DFT results

V_OH defect (one H inside an O vacancy) in a-In-Ga-Mg-O with In:Ga:Mg = 1:1:1 (charge 0, with H bonded to In at 1.92 Å, In at 2.05 Å, and 2.53 Å from the nearest O) was studied in r2SCAN meta-GGA (remark: a learned potential made the glass), where its Bader charge of H equals -0.46 e.
an O vacancy capturing one H in amorphous Sn-Zn-O (Sn:Zn = 1:1) (charge 0, with H bonded to Sn at 1.82 Å, Zn at 2.11 Å, and 2.77 Å from the nearest O) was studied in r2SCAN meta-GGA (remark: a learned potential made the glass), where its Bader charge of H equals -0.44 e.
Interstitial H (H_i) in CoSi2 (Fm-3m, cubic) (another low site, H next to 2 Si and 2 Co, 1.33 Å from the nearest ideal Si site) was studied in r2SCAN meta-GGA, where its Bader charge of H equals -0.63 e and its Bader volume of H equals 4.4 Å³.